Calculated properties

orthorhombic ordered Si0.5Sn0.5 (010) (No. 44), 4.2 Å slab, dangling bonds saturated with H by PBE+D3 -> ionization potential 4.2 eV
tetragonal ordered Sc0.5Al0.5N (110) (No. 123), film thickness 4.3 Å by LDA -> ionization potential 3.8 eV